First-principles data

NaNbTe2 (P63/mmc), temperature: 300, doping: 20
functional: r2SCAN's bands with HSE06's correction to the gap (with spin-orbit coupling)
calculated signed energy gap E_g including SOC (negative for overlapping bands): 0.86 eV

FeSi-type RuSi (P213), temperature: 300, doping: 20
functional: r²SCAN
calculated signed energy gap E_g including SOC (negative for overlapping bands): 0.66 eV